Simulation summary

| crystal | system | method | remark | activation barrier (from the adsorbed state) [eV] | transition-state energy (relative to the separated reactants) [eV] | reverse barrier (from the adsorbed products) [eV] |
|---|---|---|---|---|---|---|
| α-cristobalite SiO2(101) with 4.9 single silanols per nm² | reaction O-SiH3* + H2O → O-SiH2(OH)* + H2 (co-reactant's ligand exchange; following O-H* + SiH3(NiPr2) → O-SiH3* + HNiPr2; the grafted Si is bonded to one O of the surface), 1.63 nm² cell | RPBE//r2SCAN+rVV10 | r2SCAN+rVV10 missed its lab check on barriers | 1.51 | 1.13 | 2.10 |